{"formula": "SrMnS₂", "sg": "Cmcm", "xc": "r2SCAN shifted to the HSE06 gap", "long-wavelength index of refraction": 2.27, "ε∞": 5.14, "index of refraction at 589 nm": 2.39, "long-wavelength birefringence": 0.063, "refractive-index anisotropy at 589 nm": 0.068, "Abbe's number": 14}
{"formula": "KCdCoCl₅", "sg": "C2/c", "xc": "r2SCAN+U+rVV10 shifted to the HSE06 gap", "long-wavelength index of refraction": 1.73, "ε∞": 2.98, "index of refraction at 589 nm": 1.75, "long-wavelength birefringence": 0.029, "refractive-index anisotropy at 589 nm": 0.032, "Abbe's number": 36}
{"formula": "AgReO2F4", "sg": "P-421m", "xc": "r2SCAN+rVV10 shifted to the HSE06 gap", "long-wavelength index of refraction": 1.81, "ε∞": 3.29, "index of refraction at 589 nm": 1.86, "long-wavelength birefringence": 0.017, "refractive-index anisotropy at 589 nm": 0.018, "Abbe's number": 25}
{"formula": "RbKSr₂Bi₂", "sg": "P4mm", "xc": "r2SCAN shifted to the HSE06 gap + spin-orbit coupling", "long-wavelength index of refraction": 2.65, "ε∞": 7.02, "index of refraction at 589 nm": 3.26, "long-wavelength birefringence": 0.058, "refractive-index anisotropy at 589 nm": 0.176, "absorption threshold for vertical transitions at α = 1 μm⁻¹ [eV]": 1.24}
{"formula": "C2H14F4N2O2V", "sg": "P-1", "xc": "r2SCAN+U+rVV10 shifted to the HSE06 gap", "long-wavelength index of refraction": 1.54, "ε∞": 2.36, "index of refraction at 589 nm": 1.55, "long-wavelength birefringence": 0.120, "refractive-index anisotropy at 589 nm": 0.128, "Abbe's number": 65}
{"formula": "KHf₂(AsO₄)₃", "sg": "R-3c", "xc": "r2SCAN shifted to the HSE06 gap", "long-wavelength index of refraction": 1.67, "ε∞": 2.81, "index of refraction at 589 nm": 1.69, "long-wavelength birefringence": 0.018, "refractive-index anisotropy at 589 nm": 0.018, "Abbe's number": 51}
{"formula": "Ti2Pt2InSb", "sg": "I-42d", "xc": "r2SCAN shifted to the HSE06 gap", "long-wavelength index of refraction": 4.20, "ε∞": 17.6, "index of refraction at 589 nm": 7.30, "long-wavelength birefringence": 0.001, "refractive-index anisotropy at 589 nm": 0.076, "absorption threshold for vertical transitions at α = 1 μm⁻¹ [eV]": 1.57}
{"formula": "MgHfWO6", "sg": "P42nm", "xc": "r2SCAN shifted to the HSE06 gap", "long-wavelength index of refraction": 2.16, "ε∞": 4.65, "index of refraction at 589 nm": 2.23, "long-wavelength birefringence": 0.077, "refractive-index anisotropy at 589 nm": 0.078, "Abbe's number": 23}
{"formula": "Föppl-structure lithium peroxide", "xc": "r2SCAN shifted to the HSE06 gap", "long-wavelength index of refraction": 1.66, "ε∞": 2.77, "index of refraction at 589 nm": 1.68, "long-wavelength birefringence": 0.371, "refractive-index anisotropy at 589 nm": 0.390, "Abbe's number": 44}
{"formula": "Cs₃Rb₂KI₆", "sg": "C2/m", "xc": "r2SCAN+rVV10 shifted to the HSE06 gap", "long-wavelength index of refraction": 1.70, "ε∞": 2.90, "index of refraction at 589 nm": 1.74, "long-wavelength birefringence": 0.003, "refractive-index anisotropy at 589 nm": 0.004, "Abbe's number": 27}
{"formula": "C7H5BrN2", "sg": "P21/c", "xc": "r2SCAN+rVV10 shifted to the HSE06 gap", "long-wavelength index of refraction": 1.89, "ε∞": 3.57, "index of refraction at 589 nm": 1.96, "long-wavelength birefringence": 0.538, "refractive-index anisotropy at 589 nm": 0.629, "Abbe's number": 17}
{"formula": "Na₂Cu(SO₄)₂·6H₂O", "sg": "P2₁/c", "xc": "r2SCAN shifted to the HSE06 gap", "long-wavelength index of refraction": 1.47, "ε∞": 2.16, "index of refraction at 589 nm": 1.48, "long-wavelength birefringence": 0.016, "refractive-index anisotropy at 589 nm": 0.016, "Abbe's number": 96}
{"formula": "Rb₂TbHoO₄", "sg": "P2/m", "xc": "r2SCAN shifted to the HSE06 gap", "long-wavelength index of refraction": 1.83, "ε∞": 3.36, "index of refraction at 589 nm": 1.86, "long-wavelength birefringence": 0.064, "refractive-index anisotropy at 589 nm": 0.068, "Abbe's number": 41}
{"formula": "KH₂Cl₃", "sg": "C2/c", "xc": "r2SCAN shifted to the HSE06 gap", "long-wavelength index of refraction": 1.60, "ε∞": 2.56, "index of refraction at 589 nm": 1.62, "long-wavelength birefringence": 0.145, "refractive-index anisotropy at 589 nm": 0.155, "Abbe's number": 47}
{"formula": "Np(IO3)4", "sg": "P42/n", "xc": "r2SCAN+rVV10 shifted to the HSE06 gap", "long-wavelength index of refraction": 2.01, "ε∞": 4.04, "index of refraction at 589 nm": 2.05, "long-wavelength birefringence": 0.078, "refractive-index anisotropy at 589 nm": 0.086, "Abbe's number": 34}
{"formula": "AgHfO(PO₄)", "sg": "C2/c", "xc": "r2SCAN shifted to the HSE06 gap", "long-wavelength index of refraction": 1.83, "ε∞": 3.34, "index of refraction at 589 nm": 1.85, "long-wavelength birefringence": 0.101, "refractive-index anisotropy at 589 nm": 0.109, "Abbe's number": 47}